Computed values

- MnTiN (P4/mmm): r²SCAN G-modulus 118 GPa, E 279 GPa
- FeScRuO5 (Pmc2_1, no. 26): r²SCAN+U heat of formation -2.14 eV atom⁻¹